TaNb3Al12 [P2/m], neutral Al vacancy (site 2 of 6), 32-atom cell
functional: DFT (r2SCAN)
average outward breathing displacement of the defect's nearest neighbours: -0.047 Å
maximum atomic displacement in the host lattice: 0.113 Å

Mo2IrRh5 [Amm2], neutral Rh-on-Ir antisite, 32-atom cell
functional: DFT (r2SCAN)
average outward breathing displacement of the defect's nearest neighbours: 0.001 Å
maximum atomic displacement in the host lattice: 0.010 Å

HfVS4 [P-3m1, #164], neutral vanadium on the Hf site, calculated in a cell of 36 atoms
functional: rVV10
average outward breathing displacement of the defect's nearest neighbours: -0.106 Å
maximum atomic displacement in the host lattice: 0.129 Å

Hf5C3Sn2 [C2/m, #12], neutral point defect V_Hf (site 3 of 3), calculated in a cell of 30 atoms
functional: DFT (r2SCAN)
average outward breathing displacement of the defect's nearest neighbours: 0.141 Å
maximum atomic displacement in the host lattice: 0.144 Å